DFT results

## plutonium trichloride [P6_3/m]
r2SCAN+U results
6d orbital population per Pu atom (occupied states): 1.8
5f orbital population per Pu atom (occupied states): 5.2
DOS-weighted average of E − E_VBM over occupied Pu 5f states: -0.89 eV
3p orbital population per Cl atom (occupied states): 5.3
DOS-weighted average of E − E_VBM over occupied Cl 3p states: -2.82 eV

## C3H10N2TeZn [Pbcm]
r2SCAN+rVV10 results
formation energy: -0.26 eV per atom